compound	symmetry	method	formation energy [eV per atom]
Pb3Sn2S5 (lead tin sulfide)	#12	r2SCAN	-0.6